Computed values

When the Al_Ge defect in Ba2GeS4 [Pnma, orthorhombic] (in the growth limit that most favours this defect) is calculated with r2SCAN+rVV10 with HSE06 band edges (remark: The perfect crystal gains by a distortion that a defect or a carrier set off in another calculation, so it is probably unstable at 0 K, and these numbers are for the undistorted form), the formation energy in the +1 charge state with the Fermi level at the valence band maximum is -0.07 eV, the formation energy in the 0 charge state with the Fermi level at the valence band maximum is 0.61 eV and the formation energy in the -1 charge state with the Fermi level at the valence band maximum is 1.54 eV.
When Ba on Rb's site in Rb3Tl2I5 [C2/m] (site 4i at 0.2 0 0.8) is calculated with r2SCAN+rVV10 with HSE06 band edges (remark: further charges may be stable), the number of unpaired electrons (q = +1) is 0.00 and the number of unpaired electrons (q = 0) is 1.
We ran r2SCAN+rVV10 with HSE06 band edges on the V_O defect in palladium selenite [P21/m, monoclinic] (4f position, fractional coordinates 0.3, 0.54, 0.29, host decomposition products as atomic reservoirs) and found that its formation energy in the 0 charge state with the Fermi level at the valence band maximum is 0.88 eV and its formation energy in the -1 charge state with the Fermi level at the valence band maximum is 3.25 eV.
When an excess electron self-trapped as a small polaron in β-germanium(IV) sulfide [P21/c, monoclinic] is calculated with r2SCAN+rVV10, the E_ST is 0.26 eV, the energy level below the conduction band minimum is 1.35 eV, the lattice distortion energy is 1.09 eV and the hopping activation energy E_a is 0.26 eV.